[optB86b-vdW] bilayer of WSiGeN4 (N-Ge-N-W-N-Si-N from the bottom) on WSi2N4 sliding from AbBcBbA BaAcAaB to AbBcBbA CbBaBbC stacking, stacking written from the bottom layer up, anion sites capitalized, lattice mismatch fully accommodated by strain (remark: not checked against measurements; this method probably binds layers somewhat too strongly): interlayer binding energy (in AbBcBbA BaAcAaB stacking) = 28.98 meV/Å², sliding barrier (out of AbBcBbA BaAcAaB stacking) = 36.79 meV per unit cell, sliding barrier per area (out of AbBcBbA BaAcAaB stacking) = 4.942 meV/Å², sliding barrier (out of AbBcBbA CbBaBbC stacking) = 1.08 meV per unit cell
[optB86b-vdW] bilayer of GaSe-type GaInS2 (S-In-Ga-S from the bottom) on HfSe2 sliding from AbC AccA to AbC BaaB stacking, stacking written from the bottom layer up, anion sites capitalized, lattice mismatch fully accommodated by strain (remark: not checked against measurements; sensitive to the choice of valence shells): interlayer binding energy (in AbC AccA stacking) = 20.71 meV/Å², sliding barrier (out of AbC AccA stacking) = 20.84 meV per unit cell, sliding barrier per area (out of AbC AccA stacking) = 1.733 meV/Å², sliding barrier (out of AbC BaaB stacking) = 8.09 meV per unit cell, peak interlayer shear stress (out of AbC AccA stacking) = 355 MPa
[optB86b-vdW] 5-layer stack of H-MoTe2 in AbA CaC AbA BcB CaC stacking, stacking notation starts at the bottom, capitals mark anions (remark: not checked against measurements; sensitive to the choice of valence shells): interlayer binding energy (per interface) = 24.93 meV/Å²
[optB86b-vdW] 4-layer GaS stack in AbbA BccB CaaC AccA stacking order, stacking notation starts at the bottom, capitals mark anions (remark: not checked against measurements; this method probably binds layers somewhat too strongly): interlayer binding energy (per interface) = 19.23 meV/Å²